Computed values

Compound	Method	Result
Cu(111) grown on hexagonal BN(0001), fit 2	r²SCAN+rVV10	closest atomic contact across the interface 3.22 Å; dipole-induced potential shift at the interface 0.903 eV
MgS(100) grown on Ca₂ZnN₂(001)	r²SCAN+rVV10	interface separation energy 1.31 J m⁻²; closest atomic contact across the interface 2.42 Å; dipole-induced potential shift at the interface 3.26 eV